r2SCAN predicts that orthorhombic HfZr$_2$ (space group No. 63) has an average partial charge on hafnium by Bader partitioning of -0.59 e and an average partial charge on zirconium by Bader partitioning of 0.29 e.